Calculated properties

## LaPt2B (P6_222, no. 180), under biaxial strain of +4.5% in the (0001) plane, other dimensions fixed
DFT-PBE results
DOS within ~0.4 eV of E_F: 0.362 states/eV per atom
energy difference ΔE with respect to the unstrained lattice: 56.00 meV/atom
average in-plane stress (σ_xx + σ_yy)/2 (tensile > 0): 9.659 GPa

## ordered HfW0.5Mo0.5O4 (Cmmm, no. 65)
DFT-PBEsol results
DOS within ~0.4 eV of E_F: 0.410 states/eV per atom
spin polarization near E_F: -11.51 %
maximum atom-resolved spin moment: 1.852 μ_B

## Ti5Co11 (P4mm, no. 99), under biaxial strain of +1.6% in the (100) plane, other dimensions fixed
DFT-PBEsol results
DOS within ~0.4 eV of E_F: 1.151 states/eV per atom
spin polarization near E_F: -37.75 %
maximum atom-resolved spin moment: 1.170 μ_B
energy difference ΔE with respect to the unstrained lattice: 6.468 meV/atom
average in-plane stress (σ_xx + σ_yy)/2 (tensile > 0): 6.289 GPa

## RbNb2O6 (Fd-3m, no. 227), in the RbW2O6 lattice
PW91 results
DOS within ~0.4 eV of E_F: 0.542 states/eV per atom

## ordered FeGe0.5Si0.5 (P-6m2, no. 187), (0001) in-plane biaxial strain of +3%
DFT-PBE results
DOS within ~0.4 eV of E_F: 0.871 states/eV per atom
spin polarization near E_F: -57.19 %
maximum atom-resolved spin moment: 1.143 μ_B

## TaWCN (P3m1, no. 156)
DFT-r2SCAN results
DOS within ~0.4 eV of E_F: 0.274 states/eV per atom

## InB5N6 (P-6m2, no. 187)
DFT-PBE results
remark: doubtful
DOS within ~0.4 eV of E_F: 0.072 states/eV per atom

## CuCrTiS4 (Imma)
DFT-PBEsol results
DOS within ~0.4 eV of E_F: 0.322 states/eV per atom
spin polarization near E_F: 30.52 %
maximum atom-resolved spin moment: 2.660 μ_B

## NbTi3O8 (P2/m, no. 10), (010) in-plane biaxial strain of -0.5%
GFN1-xTB (tight binding) results
DOS within ~0.4 eV of E_F: 0.344 states/eV per atom
energy difference ΔE with respect to the unstrained lattice: 0.403 meV/atom
average in-plane stress (σ_xx + σ_yy)/2 (tensile > 0): -1.236 GPa

## ordered ScTe0.5Se0.5 (P3m1, no. 156), (0001) in-plane biaxial strain of -0.8%
vdW-DF2 results
remark: doubtful: the average over energy may be far from the value at the Fermi level itself, and can even change the other way
DOS within ~0.4 eV of E_F: 0.605 states/eV per atom

## PtTi (P4/mmm)
TPSS results
DOS within ~0.4 eV of E_F: 1.119 states/eV per atom

## Si6C5Ge (Pmm2, no. 25)
SCAN results
DOS within ~0.4 eV of E_F: 0.072 states/eV per atom